Task: estimate the HSE06 result for interstitial Si near the interface of HfO2/SiO2 on Si(001) (2.2 Å into the amorphous SiO2 from interface 2, the first interface of SiO2 with HfO2, bonded to 4 O at charge +2, bonded to 2 O at charge 0) (remark: one site in one model; its depth differs with its charge; this method missed its lab check).
Answer: 177Hf isotropic hyperfine interaction at the main spin-bearing atom, charge state +1 78.8 MHz